DFT results

r2SCAN gives NiPd5As4 (C2/m, #12) a reflectance at 450 nm of 51 %, a reflectance at 550 nm of 58 %, a reflectance at 633 nm of 63 % and a reflectance at 650 nm of 64 %.